First-principles data

compound, space group, case, theory, remark, result
Co-Ni-Al compound CoNi4Al5, "P4/mmm, tetragonal", uniaxially strained by -1% along [100], DFT-PBE, -, electronic DOS in a window of about ±0.2 eV centered on the Fermi energy 0.471 states/eV per atom
GeSb2SeTe3, "R3m, rhombohedral", +0.8% equibiaxial strain in (0001), rev-vdW-DF2, doubtful, electronic DOS in a window of about ±0.2 eV centered on the Fermi energy 0.272 states/eV per atom
W, -, -1% equibiaxial strain in (001), DFT-PBE, -, electronic DOS in a window of about ±0.2 eV centered on the Fermi energy 0.446 states/eV per atom; mean Fermi velocity ⟨vF⟩ 8.120 10⁵ m/s; mean in-plane normal stress in the tension-positive convention -5.652 GPa
indium nickel antimonide (InNi2Sb), "P-6m2, hexagonal", -, DFT-r2SCAN, -, electronic DOS in a window of about ±0.2 eV centered on the Fermi energy 0.540 states/eV per atom; mean Fermi velocity ⟨vF⟩ 6.323 10⁵ m/s